Crystal & Case & Theory & Remark & Result \\
\hline
amorphous In-Ga-Zn-O (In:Ga:Zn = 1:1:2) & interstitial H (charge -1; with two electrons trapped on metals) & r2SCAN meta-GGA & not checked against measurements; a learned potential made the glass; with the core hole its sign may differ; most sites may ionize in a larger cell; some sites aren't minima in HSE06; most sites include a lasting rearrangement of the glass; most sites are probably less stable than at charge +1 & scatter (1σ) of the initial-state O 1s binding-energy shift (among 33 sites, each averaged over the O other than a hydroxyl's within 4 Å of the defect, relative to the same atoms without it) 0.12 eV \\
low-density a-InGaZnO₄ model with ρ = 4.75 g·cm⁻³ & interstitial H (charge -1) & r2SCAN meta-GGA & not checked against measurements; a learned potential made the glass; with the core hole its sign may differ; some sites aren't minima in HSE06; some sites include a lasting rearrangement of the glass; most sites probably have a lower form & scatter (1σ) of the initial-state O 1s binding-energy shift (among 32 sites, each averaged over the O within 4 Å of the defect, relative to the same atoms without it) 0.12 eV \\